Computed values

According to r²SCAN, the (112) surface of Nb5Ge3B (space group I4/mcm) has a surface energy of 1.49 J/m2.
According to r²SCAN, the (11-20) face of Mn2Co12Ir12B (space group P3, no. 143) has a surface energy of 2.44 J/m2.
According to r²SCAN, the (0001) face of Mg2Al2S5 (space group P-3m1, no. 164) has a surface energy of 0.03 J/m2.
According to r²SCAN, the (001) face of HgIn2SnS6 (space group I41/amd, no. 141) has a surface energy of 0.27 J/m2.
At the r²SCAN level, the (111) surface of ZnGa2SnN4 (space group I-42m) (remark: may be polar) shows a surface energy of 2.15 J/m2.
At the r²SCAN level, the (111) face of AgHF2 (space group P4/mbm, no. 127) shows a surface energy of 0.27 J/m2.
According to r2SCAN+rVV10, the (110) surface of Cu2SiTeSe2 (space group Cc) has a surface energy of 0.52 J/m2.
At the r²SCAN level, the (105) face of NdFe2Si2 (space group I4/mmm, no. 139) shows a surface energy of 1.66 J/m2.
According to r²SCAN, the (010) face of Ho2AlGe2 (space group Immm, no. 71) has a surface energy of 1.17 J/m2.
According to r²SCAN, the (010) face of Mg2NiO4 (space group Cmmm, no. 65) (no spin) has a surface energy of 1.32 J/m2.
According to r2SCAN+rVV10, the (221) face of Lu2NiGe6 (space group C2/m, no. 12) (no spin) has a surface energy of 1.38 J/m2.
According to r2SCAN+rVV10, the (131) face of ordered K0.5Li0.5ScTe2 (space group Cmcm, no. 63) has a surface energy of 0.48 J/m2.
At the PBEsol level, the (310) face of TiTaVCo3Sn2Bi (space group Cm, no. 8) (no spin) (remark: may be polar) shows a surface energy of 2.16 J/m2.
According to r2SCAN+rVV10, the (10-15) face of 2H-WSeS (remark: may be polar) has a surface energy of 1.17 J/m2.
At the r²SCAN level, the (10-1) face of KMg3Pd(AsO4)3 (space group C2/c, no. 15) shows a surface energy of 0.77 J/m2.
According to r²SCAN, the (011) face of Na4Zn3S5 (space group Pnma, no. 62) has a surface energy of 0.50 J/m2.